{"formula": "bare Ru(0001)", "case": "reaction Ru(EtCp)(dmpd) → C14H19Ru* + H* (by C-H scission; Ru(EtCp)(dmpd) = (2,4-dimethylpentadienyl)(ethylcyclopentadienyl)ruthenium) at a full inhibitor layer of acetylacetone (enol) (bound by Hacac → C5H7O2* + ½ H2; 2.5 per nm²), 1.57 nm² cell, gas at 10 Pa", "xc": "transition-state theory on optB88-vdW//r2SCAN+rVV10", "remark": "not checked against measurements; assumes that the H is carried off; the inhibitors move aside, over an unknown barrier; with estimated vibrations", "log10 of the site-normalized net reaction rate in s⁻¹ at 150 °C, with competing channels neglected": -5.5, "log10 of the site-normalized net reaction rate in s⁻¹ at 250 °C, with competing channels neglected": -4.7, "log10 of the site-normalized net reaction rate in s⁻¹ at 350 °C, with competing channels neglected": -4.0}
{"formula": "decomposition of Ti(CH2)(CH3)* into Ti(CH3)* + CH2* on the Si-terminated (021) facet of TiSi2 in the C49 structure (cell axes a < c < b)", "xc": "harmonic transition-state theory on RPBE//rev-vdW-DF2", "log10 k_fwd (s⁻¹) at 200 °C": 4.7, "log10 k_fwd (s⁻¹) at 300 °C": 6.2, "log10 k_fwd (s⁻¹) at 400 °C": 7.2, "300 °C reverse rate constant per site at unit coverages, log10(k/s⁻¹)": 7.7}
{"formula": "NiSi", "sg": "Pnma", "case": "W migration by the vacancy mechanism, on Ni's site, paired with a vacancy of Ni, axes b < a < c", "xc": "RPBE on r2SCAN geometries", "remark": "not checked against measurements", "vacancy–solute binding energy, positive for attraction [eV]": 0.06}
{"formula": "one Fe atom on free-standing monolayer 1H-MoS2 with Re in place of one Mo", "xc": "RPBE on r2SCAN+rVV10 geometries", "remark": "the same calculation in r2SCAN+rVV10 missed its lab check", "binding energy at the most stable site, relative to the free atom (positive = bound) [eV]": 2.14, "transition-state energy for penetration relative to the free atom [eV]": 0.05, "energy relative to an adatom on the pristine sheet at its deepest site [eV]": -0.57, "energy relative to an adatom on the pristine sheet at the transition state for passing through [eV]": 1.62}